formula & system & theory & q$_{Hirshfeld}$(Ir) in product 1 [e] & distance between the newly bonded Cl and H atoms in the second product [Å] & MBO(Cl–H) for the new bond in the second product & Hirshfeld partial charge q(Cl) in the second product [e] \\
\hline
gas-phase abstraction Ir(MeCp)(chd) + Cl → Ir(cyclo[CH2CHCHCHCHCH])(MeCp) + HCl & chd: 1,3-cyclohexadiene & ωB97X-D3(BJ) & 0.15 & 1.28 & 0.99 & -0.13 \\